Calculated properties

formula; system; theory; remark; result
an O vacancy near the interface of amorphous Al2O3 on ZnO(11-20); 2.1 Å into the amorphous Al2O3 from interface 1, at a site bonded to 3 Al; hybrid DFT (HSE06); one site in one model; "total spin magnetization in charge state 0 0.00 μB; shortest distance between Al atoms on opposite sides of the vacancy, charge state 0 2.47 Å"
N_Si at a Si dangling-bond site backed by three Si atoms near the Si(001)/Si₂N₂O interface; d_int = 1.0 Å (in Si, from interface #2); hybrid DFT (HSE06); one site in one model; "total spin magnetization in charge state -2 0.00 μB; N–Si bond length, the shortest bond of the N atom, in charge state -2 1.683 Å; q_IAO(N), charge state -2 -1.09 e"
interstitial oxygen near the interface between amorphous SiO₂ and monolayer MoS₂; 0.1 Å into the monolayer MoS2 from interface 1, bonded to 1 S at charge 0, bonded to 1 S at charge -2; HSE06+D3(BJ); "one site in one model; a charge may be bound only by the small cell"; "total spin magnetization in charge state -1 1 μB; O–S bond length, the shortest bond of the O atom, in charge state -1 1.485 Å; q_IAO(O), charge state -1 -0.87 e; Hirshfeld spin moment of the Mo atom carrying the most spin, charge state -1 0.41 μB"
interstitially incorporated C close to where the SiO₂ film meets the 4H-SiC(112̄0) substrate; amorphous SiO₂ side of interface 2, depth 2.5 Å, bound to 2 O and 1 Si in the +2 charge state, 2 O and 1 Si in the -2 state; hybrid DFT (HSE06); one site in one model; "total spin magnetization in charge state 0 0.00 μB; C–O bond length, the shortest bond of the C atom, in charge state 0 1.190 Å; q_IAO(C), charge state 0 0.28 e"
interstitial H near the SiO₂/Ge(001) interface; z = 0.4 Å into a-SiO₂ (z = 0 at interface 2), nearest bonded atoms 1 O at q = +1 and 1 O at q = -1; hybrid DFT (HSE06); "one site in one model; its rebonding leaves an atom further out short of a bond; the H stays a proton, with its electrons on the stack's own atoms; its depth differs with its charge"; "total spin magnetization in charge state -1 0.00 μB; H–O bond length, the shortest bond of the H atom, in charge state -1 0.966 Å; q_IAO(H), charge state -1 0.40 e"
N_O point defect close to the interface of amorphous HfO₂ on amorphous InGa₃Zn₂O₈; distance to interface 1 = 1.9 Å, in a-HfO₂, nearest neighbors 3 × Hf, 1 × Zn; hybrid DFT (HSE06); one site in one model; "total spin magnetization in charge state +5 0.00 μB; N–O bond length, the shortest bond of the N atom, in charge state +5 1.221 Å; q_IAO(N), charge state +5 0.35 e"
N-vacancy defect near the interface between Si₃N₄ and GaN(11̄00); interface 2, 1.6 Å into GaN, 4×Ga coordination; hybrid DFT (HSE06); one site in one model; "total spin magnetization in charge state +2 1 μB; shortest distance between Ga atoms on opposite sides of the vacancy, charge state +2 3.45 Å; Hirshfeld spin moment of the Ga atom carrying the most spin, charge state +2 0.20 μB"
one H atom on free-standing monolayer 1H-WS₂ with two S vacancies, one in each face and as close as they can be; at the transition state for permeation; rev-vdW-DF2 on r²SCAN+rVV10 geometries; -; magnetic moment from the integrated net spin density 1 μB
oxygen vacancy (V_O) in the vicinity of the β-Ga₂O₃(2̄01)/amorphous SiO₂ interface; site with 3 Ga nearest neighbours, 1.7 Å into β-Ga₂O₃ from interface 2; hybrid DFT (HSE06); one site in one model; "total spin magnetization in charge state 0 0.00 μB; shortest distance between Ga atoms on opposite sides of the vacancy, charge state 0 2.56 Å"
single Si atom on a pristine freestanding 1H-WSe₂ monolayer; landing-site geometry; RPBE-D3(0) on r²SCAN+rVV10 geometries; -; magnetic moment from the integrated net spin density 2 μB
a regular Sn-Al bond with added F near the interface of amorphous Al2O3 on SnO(001); 0.7 Å into the SnO from interface 1; HSE06+D3(BJ); one site in one model; "total spin magnetization in charge state +1 0.00 μB; F–Al bond length, the shortest bond of the F atom, in charge state +1 1.747 Å; q_IAO(F), charge state +1 -0.50 e"
Mo-vacancy defect in a free-standing MoS₂ monolayer (2H, tensile strain εxx = εyy = 2%); -; hybrid DFT (HSE06); "the spin is unsure; may be a broken-symmetry spin state; such sites, shapes and spins missed their lab check"; total spin magnetization for charge state 0 0.0 μB
V_O–S complex near the a-HfO₂/a-InGaZnO₄ interface; in the amorphous HfO₂, 5.7 Å away from interface 1; hybrid DFT (HSE06); "one site in one model; the defect moves or rebonds away from this site; its depth differs with its charge"; "total spin magnetization in charge state +2 0.00 μB; S–O bond length, the shortest bond of the S atom, in charge state +2 1.688 Å; q_IAO(S), charge state +2 0.08 e"
Ga dangling bond (backed by two As and one O) with Ge in place of the Ga near the interface of Al2O3 on Ga-terminated GaAs(001); 0.7 Å deep in GaAs, from interface 1 at its cation-terminated top (001) face bordering Al₂O₃; hybrid DFT (HSE06); one site in one model; "total spin magnetization in charge state +1 1 μB; Ge–O bond length, the shortest bond of the Ge atom, in charge state +1 1.860 Å; q_IAO(Ge), charge state +1 0.56 e; Hirshfeld spin moment of the Ge atom carrying the most spin, charge state +1 0.43 μB"
missing O atom near the interface of amorphous ZrO₂ with amorphous SiO₂; distance to interface 2 = 0.6 Å, in a-ZrO₂, nearest neighbors 1 × Si, 2 × Zr; hybrid DFT (HSE06); "one site in one model; the defect moves or rebonds away from this site"; "total spin magnetization in charge state +2 0.00 μB; shortest Si–Zr separation across the vacancy, charge state +2 3.42 Å"
V_O near the orthorhombic HfO₂(100)/amorphous SiO₂ interface; a-SiO₂ side, 1.9 Å from interface 1, site with 2 Si nearest neighbors; hybrid DFT (HSE06); "one site in one model; the defect moves or rebonds away from this site"; "total spin magnetization in charge state +2 0.00 μB; shortest distance between Si atoms on opposite sides of the vacancy, charge state +2 4.14 Å"
vacant Ga site near the interface of pseudomorphic Al₀.₅Ga₀.₅N on GaN(0001); 1.0 Å into GaN from interface 1, Ga-polarity (0001) face of GaN touching Al₀.₅Ga₀.₅N, 4 bonds to N; hybrid DFT (HSE06); one site in one model; "total spin magnetization in charge state -3 0.00 μB; shortest distance between N atoms on opposite sides of the vacancy, charge state -3 3.48 Å"
O_i near the a-HfO₂/a-Al₂O₃ interface; 3.1 Å from interface 1 in a-HfO₂, coordinated by 2 Hf and 1 O in the +2 charge state and by 3 Hf in the -2 charge state; hybrid DFT (HSE06); one site in one model; "total spin magnetization in charge state -2 0.00 μB; O–Hf bond length, the shortest bond of the O atom, in charge state -2 1.965 Å; q_IAO(O), charge state -2 -0.71 e"
W on Ga's site near the interface of amorphous Al2O3 on amorphous InGa3Zn2O8; 0.6 Å into the amorphous InGa3Zn2O8 from interface 1, at a site bonded to 4 O; hybrid DFT (HSE06); one site in one model; "total spin magnetization in charge state +3 0.00 μB; W–O bond length, the shortest bond of the W atom, in charge state +3 1.721 Å; q_IAO(W), charge state +3 1.95 e"
N-vacancy defect near the interface between SiO₂ and GaN(11̄00); interface 1, 4.4 Å into GaN, 4×Ga coordination; hybrid DFT (HSE06); one site in one model; "total spin magnetization in charge state -1 0.00 μB; shortest distance between Ga atoms on opposite sides of the vacancy, charge state -1 2.66 Å"
carbon substituting for oxygen together with added hydrogen near the amorphous Al₂O₃/amorphous In₃GaZn₂O₈ interface; in the amorphous Al₂O₃, 0.3 Å away from interface 1; hybrid DFT (HSE06); "one site in one model; the passivant doesn't stay bonded at the defect"; total spin magnetization in charge state +7 0.00 μB
an extra Mo atom in amorphous SiOₓ with x = 1.75; charge 0, mean over cells; DFT (r2SCAN); the glass is a bond-switching model; "saddle-point net spin moment for migration 4 μB; nearest-neighbor distance of Mo at the transition state of migration 2.21 Å; elastic strain energy of the glass network at the migration transition state 1.55 eV"
Ge3≡Ge• dangling bond near the GeO₂/Ge(110) interface; d_int = 0.9 Å (in Ge, from interface #1); hybrid DFT (HSE06); one site in one model; "total spin magnetization in charge state 0 1 μB; Ge–Ge bond length, the shortest bond of the Ge atom, in charge state 0 2.426 Å; q_IAO(Ge), charge state 0 0.02 e; Hirshfeld spin moment of the Ge atom carrying the most spin, charge state 0 0.52 μB"
carbon substituting for oxygen together with added hydrogen near the amorphous SiO₂/amorphous InGaZnO₄ interface; in the amorphous InGaZnO₄, 1.7 Å away from interface 1; hybrid DFT (HSE06); one site in one model; "total spin magnetization in charge state +2 1 μB; Hirshfeld spin moment of the C atom carrying the most spin, charge state +2 0.52 μB"
an N vacancy near the interface of amorphous Al2O3 on amorphous Si3N4; 5.2 Å into the amorphous Si3N4 from interface 2, at a site bonded to 3 Si; hybrid DFT (HSE06); one site in one model; "total spin magnetization in charge state +2 1 μB; shortest distance between Si atoms on opposite sides of the vacancy, charge state +2 2.98 Å; Hirshfeld spin moment of the Si atom carrying the most spin, charge state +2 0.35 μB"
one F atom on free-standing monolayer 1H-WSe₂ with two Se vacancies, one in each face and as close as they can be; landing-site geometry; rev-vdW-DF2 on r²SCAN+rVV10 geometries; -; magnetic moment from the integrated net spin density 1 μB
a Si vacancy near the interface of SiO2 on relaxed Si0.5Ge0.5(001); 8.9 Å into the Si0.5Ge0.5 from interface 2, at a site bonded to 2 Ge + 2 Si; hybrid DFT (HSE06); one site in one model; "total spin magnetization in charge state -3 1 μB; shortest Si–Ge separation across the vacancy, charge state -3 3.03 Å; Hirshfeld spin moment of the Si atom carrying the most spin, charge state -3 0.28 μB"
one Cl atom on free-standing monolayer 1H-WSe₂ with two Se vacancies, one in each face and as close as they can be; landing-site geometry; rev-vdW-DF2 on r²SCAN+rVV10 geometries; -; magnetic moment from the integrated net spin density 1 μB
O interstitial near the Al₂SiO₅/GaN(0001) interface; 4.6 Å into amorphous Al₂SiO₅ from interface 2 (N face, (0001̄), of GaN against Al₂SiO₅), bonded to 2 Al + 1 O at charge 0 and to 2 Al at charge -2; hybrid DFT (HSE06); one site in one model; "total spin magnetization in charge state 0 0.00 μB; O–O bond length, the shortest bond of the O atom, in charge state 0 1.466 Å; q_IAO(O), charge state 0 -0.46 e"
O-decorated V_As near the interface between Al₂O₃ and cation-terminated In₀.₅Ga₀.₅As(001); 2.0 Å deep in In₀.₅Ga₀.₅As, from interface 1 at its cation-terminated top (001) face bordering Al₂O₃; hybrid DFT (HSE06); one site in one model; "total spin magnetization in charge state -1 0.00 μB; O–Ga bond length, the shortest bond of the O atom, in charge state -1 1.870 Å; q_IAO(O), charge state -1 -0.81 e"
regular Si-Si bond with added H and F near the interface of Si4O5N2 on Si(001); d_int = 1.0 Å (in Si, from interface #1); hybrid DFT (HSE06); one site in one model; total spin magnetization in charge state +2 0.00 μB
vacant O site with H introduced at the defect near the boundary between HfO₂ and (001)-oriented Si; in amorphous HfO₂, 1.1 Å from interface 1, where the upper (001) face of Si meets HfO₂; hybrid DFT (HSE06); "one site in one model; its depth differs with its charge"; "total spin magnetization in charge state -1 0.00 μB; H–Si bond length, the shortest bond of the H atom, in charge state -1 1.774 Å; q_IAO(H), charge state -1 -0.23 e"